[rVV10] triclinic C₁₈H₁₆Cl₂N₄O₂Se₂ (P1̄, No. 2): lowest optical-branch frequency at the BZ center (negative for an imaginary mode) = 52.77 cm⁻¹
[PET-OMat-S (machine-learned potential)] monoclinic As₂Nb₂P (Cm, No. 8): lowest optical-branch frequency at the BZ center (negative for an imaginary mode) = 102.4 cm⁻¹
[PET-OMat-S (machine-learned potential)] orthorhombic Br₂IPbRb (Cmc2₁, No. 36): lowest optical-branch frequency at the BZ center (negative for an imaginary mode) = 20.18 cm⁻¹
[PET-MAD-S 1.6 (machine-learned potential)] orthorhombic Ir₂Ti (Cmmm, No. 65): lowest optical-branch frequency at the BZ center (negative for an imaginary mode) = 87.29 cm⁻¹
[DFT-r2SCAN] rhombohedral AlInSb₂ (R3m, No. 160), (0001) biaxial strain, ε = +2%: lowest optical-branch frequency at the BZ center (negative for an imaginary mode) = 42.88 cm⁻¹
[MACE-MPA-0 (machine-learned potential)] tetragonal CoPdRu₂ (P4/mmm, No. 123): lowest optical-branch frequency at the BZ center (negative for an imaginary mode) = 119.8 cm⁻¹
[PET-MAD-S 1.6 (machine-learned potential)] triclinic AuF₅Mg (P1̄, No. 2): lowest optical-branch frequency at the BZ center (negative for an imaginary mode) = 131.0 cm⁻¹
[DFT-HSE06] ZrPdGa (P63/mmc): lowest optical-branch frequency at the BZ center (negative for an imaginary mode) = 86.01 cm⁻¹
[EAM (force field)] tetragonal Pd₄TaW (P4/mmm, No. 123) (remark: doubtful: it relaxed to a cell whose proportions differ from the given one's by over 8%): lowest optical-branch frequency at the BZ center (negative for an imaginary mode) = 40.69 cm⁻¹
[DFT-PBEsol] WRh3 (Pm-3m): lowest optical-branch frequency at the BZ center (negative for an imaginary mode) = 101.3 cm⁻¹
[DFT-r2SCAN] tetragonal O₂TeY₂ (I4/mmm, No. 139), (110) biaxial strain, ε = +1%: lowest optical-branch frequency at the BZ center (negative for an imaginary mode) = 56.31 cm⁻¹, average electronic part of the relative permittivity = 6.278, mean long-wavelength refractive index = 2.506
[MACE-MPA-0 (machine-learned potential)] tetragonal Nb₇Pb (I4/mmm, No. 139): lowest optical-branch frequency at the BZ center (negative for an imaginary mode) = 93.67 cm⁻¹
[MACE-MPA-0 (machine-learned potential)] tetragonal AsNi₆Ta (P4/mmm, No. 123): lowest optical-branch frequency at the BZ center (negative for an imaginary mode) = 93.61 cm⁻¹
[MEAM (force field)] orthorhombic Al₃Fe₅ (Cmmm, No. 65): lowest optical-branch frequency at the BZ center (negative for an imaginary mode) = -124.4 cm⁻¹
[SG4] tetragonal Hg₂SiTe₄ (I4̄2m, No. 121): lowest optical-branch frequency at the BZ center (negative for an imaginary mode) = 34.67 cm⁻¹
[DFT-r2SCAN] antiperovskite La3InN (Pm-3m), +3% biaxial strain in the (001) plane: lowest optical-branch frequency at the BZ center (negative for an imaginary mode) = 73.01 cm⁻¹